At the GGA-PBEsol level, the (10$\bar{1}$0) facet of CuZn [R$\bar{3}$m] (thickness t = 6.0 Å) shows a work function Φ of 4.53 eV.
According to GGA-PBEsol, the (010) facet of Fe$_{4}$Ni [Fmmm] (thickness t = 7.8 Å) has a work function Φ of 4.93 eV.